Computed values

crystal, symmetry, system, functional, energy relative to the unstrained structure [meV per atom], average of the two in-plane principal stresses (tension taken as positive) [GPa]
AuNiPdZn3, "I4/mmm, #139", (110) in-plane biaxial strain of -0.75%, PET-OMAD-S (machine-learned potential), 0.937, -1.423
Cd2InVAs4, I-4, -0.75% biaxial strain in the (001) plane, r²SCAN, 0.548, -0.439